{"formula": "hydroxylated (0001) face of La2O3 in the hexagonal phase with an areal density of 10.0 OH per nm²", "case": "band of the Hf-Cl stretch of Cl bonded to Hf (one mode per cell) at the reacting site after the step O-H* + O-HfCl3* → (O)2HfCl2* + HCl (earlier: HfCl4 binds at O-H and loses Cl as HCl), simulation cell of 1.2 nm²", "xc": "GGA-PBEsol", "remark": "not checked against measurements; one of several forms of this termination; the product may have lower forms; less sure, as it couples to atoms that were held", "surface-normal component of the infrared intensity per cell [km/mol]": 24}
{"formula": "transition state of the gas-phase silylation Ir(cod)Cp + SiH4 → Ir(SiH3)(cod) + CpH", "case": "singlet path, step 1 of 2; cod: 1,5-cyclooctadiene", "xc": "ωB97X-D3(BJ)", "d(H–C) for the bond formed by the reaction [Å]": 2.56, "Mayer bond index of the H-C bond that the reaction creates": 0.00}